{"formula": "the reaction CH4* → CH3* + H* on Co/Si-terminated CoSi(100)", "xc": "RPBE//rev-vdW-DF2", "saddle-point energy with respect to the gaseous reactant [eV]": 0.95}
{"formula": "aqueous-phase reaction between Si(OH)₂(OSiH₃)(CH₂CH₂CH₃) and HF forming SiF(OH)₂(CH₂CH₂CH₃) and SiH₃(OH)", "case": "1 M in pure H2O, no dissociation, no explicit solvent waters", "xc": "r²SCAN-D4/SMD//B3LYP-D4", "remark": "checked against only a few measurements; the continuum hydrates HF too weakly", "Gibbs free energy of reaction at 25 °C [kJ/mol]": -35.3}